Compound & Space group & Case & Method & Remark & Solute-vacancy binding energy (positive if they attract) [eV] \\
\hline
Pd2Si & P-62m & Sn migration by the vacancy mechanism, on Pd's site, paired with a vacancy of Pd & PBEsol on r2SCAN geometries & not checked against measurements; the host rearranges differently round the pair and the lone vacancy & 0.38 \\
IrAl & Pm-3m & Sn migration by the vacancy mechanism, starting from Sn on Ir's site and a vacancy of Ir, whose lowest pair has Sn moved to Al's site & r2SCAN & not checked against measurements; the ideal crystal is unstable in this method; may not be converged with the cell's size; the host rearranges differently round the pair and the lone vacancy & 0.36 \\
Al3Ru2 & I4/mmm, no. 139 & Nb diffusion via vacancies, on Al's site, paired with a vacancy of Al & r2SCAN & not checked against measurements; a lower, disordered structure isn't counted & 0.08 \\
HfN & Fm-3m & In migration by the vacancy mechanism, on N's site, paired with a vacancy of N & RPBE on r2SCAN geometries & not checked against measurements & 0.29 \\
RuSi & Pm-3m & Au migration by the vacancy mechanism, on Ru's site, paired with a vacancy of Ru & PBEsol on r2SCAN geometries & not checked against measurements; may not be converged with the cell's size & 0.52 \\
Al3Ni2 & P-3m1, no. 164 & Sb diffusion via vacancies, starting from Sb on Ni's site and a vacancy of Ni, whose lowest pair has Sb moved to Al's site & RPBE on r2SCAN geometries & not checked against measurements; may not be converged with the cell's size; the host rearranges differently round the pair and the lone vacancy & 1.43 \\
AlTa2C & P6_3/mmc, no. 194 & In diffusion via vacancies, on Al's site, paired with a vacancy of Al & r2SCAN & not checked against measurements & 0.12 \\
Ti3SiC2 & P6_3/mmc, no. 194 & Zr diffusion via vacancies, on Si's site, paired with a vacancy of Si & PBEsol on r2SCAN geometries & not checked against measurements & -0.05 \\
RhSi & Pnma, no. 62 & Mn diffusion via vacancies, on Rh's site, paired with a vacancy of Rh, axes b < a < c & optB86b-vdW on r2SCAN geometries & not checked against measurements & 0.13 \\
CoSi2 & Fm-3m, no. 225 & K diffusion via vacancies, on Si's site, paired with a vacancy of Si & RPBE on r2SCAN geometries & not checked against measurements; the host rearranges differently round the pair and the lone vacancy & 3.61 \\
V2N & P-31m, no. 162 & Pt diffusion via vacancies, on V's site, paired with a vacancy of V & PBEsol on r2SCAN geometries & not checked against measurements & 0.55 \\
MoC & P-6m2, no. 187 & Hf diffusion via vacancies, on Mo's site, paired with a vacancy of Mo & r2SCAN & not checked against measurements & 0.47 \\
TaN & P-62m & Ga migration by the vacancy mechanism, on Ta's site, paired with a vacancy of Ta & r2SCAN & not checked against measurements; may not be converged with the cell's size & -0.10 \\
TiSi2 & Cmcm, no. 63 & In diffusion via vacancies, on Si's site, paired with a vacancy of Si, axes a < c < b & PBEsol on r2SCAN geometries & not checked against measurements & 0.22 \\
AlOs & Pm-3m, no. 221 & Cu diffusion via vacancies, on Os's site, paired with a vacancy of Os & optB86b-vdW on r2SCAN geometries & not checked against measurements & 0.24 \\
MoN & Pnma, no. 62 & Ga diffusion via vacancies, on Mo's site, paired with a vacancy of Mo, axes b < c < a & RPBE on r2SCAN geometries & not checked against measurements; the perfect host can distort, which makes this less sure; a structure wasn't relaxed in its final electronic state & 0.65 \\
WSi2 & I4/mmm, no. 139 & Pd diffusion via vacancies, on Si's site, paired with a vacancy of Si & PBEsol on r2SCAN geometries & not checked against measurements; may not be converged with the cell's size & -0.28 \\
Ti2N & P4_2/mnm, no. 136 & Sb diffusion via vacancies, on Ti's site, paired with a vacancy of Ti & r2SCAN & not checked against measurements; may not be converged with the cell's size; the host rearranges differently round the pair and the lone vacancy & 2.46 \\
ZrB2 & P6/mmm, no. 191 & Zn diffusion via vacancies, on Zr's site, paired with a vacancy of Zr & optB86b-vdW on r2SCAN geometries & not checked against measurements; may not be converged with the cell's size & -0.14 \\
Nb4N3 & I4/mmm & Ir migration by the vacancy mechanism, on Nb's site, paired with a vacancy of Nb & RPBE on r2SCAN geometries & not checked against measurements; the host rearranges differently round the pair and the lone vacancy & 0.71 \\
AlNi & Pm-3m, no. 221 & Be diffusion via vacancies, on Ni's site, paired with a vacancy of Ni & optB86b-vdW on r2SCAN geometries & not checked against measurements & 0.02 \\
Ni2Si & Pnma & Cd migration by the vacancy mechanism, on Ni's site, paired with a vacancy of Ni, axes b < a < c & RPBE on r2SCAN geometries & not checked against measurements & 0.33 \\
MoSi2 & I4/mmm, no. 139 & Ir diffusion via vacancies, starting from Ir on Si's site and a vacancy of Si, whose lowest pair has Ir moved to Mo's site & optB86b-vdW on r2SCAN geometries & not checked against measurements; may not be converged with the cell's size; the host rearranges differently round the pair and the lone vacancy & 1.14 \\
ScAl & Pm-3m & Co migration by the vacancy mechanism, on Al's site, paired with a vacancy of Al & RPBE on r2SCAN geometries & not checked against measurements & 0.04 \\
TiSi & Pnma, no. 62 & Cr diffusion via vacancies, on Ti's site, paired with a vacancy of Ti, axes b < c < a & r2SCAN & not checked against measurements & 0.23 \\
HfB2 & P6/mmm, no. 191 & Sn diffusion via vacancies, on Hf's site, paired with a vacancy of Hf & optB86b-vdW on r2SCAN geometries & not checked against measurements; may not be converged with the cell's size & 0.55 \\
NbC & Fm-3m, no. 225 & Ta diffusion via vacancies, on Nb's site, paired with a vacancy of Nb & r2SCAN & not checked against measurements & 0.04 \\
TiN & Fm-3m, no. 225 & Sb diffusion via vacancies, on N's site, paired with a vacancy of N & optB86b-vdW on r2SCAN geometries & not checked against measurements & 0.24 \\
Ti2AlC & P63/mmc & Bi migration by the vacancy mechanism, on Al's site, paired with a vacancy of Al & r2SCAN & not checked against measurements & 0.32 \\
Ta2C & P-3m1, no. 164 & vanadium diffusion via vacancies, on Ta's site, paired with a vacancy of Ta & optB86b-vdW on r2SCAN geometries & not checked against measurements & 0.08 \\
ZrSi2 & Cmcm & V migration by the vacancy mechanism, on Zr's site, paired with a vacancy of Zr, axes c < a < b & optB86b-vdW on r2SCAN geometries & not checked against measurements & 0.32 \\
Al3Sc & Pm-3m & Os migration by the vacancy mechanism, on Al's site, paired with a vacancy of Al & r2SCAN & not checked against measurements & 0.04 \\